When Fe2RuCo3Ni6 (space group Cm) is calculated with AM05 (remark: doubtful: it includes the strain energy of another functional's geometry), the mixing energy relative to FeCoNi2 and RuCoNi2 in the R3m structure is -6.836 meV atom⁻¹.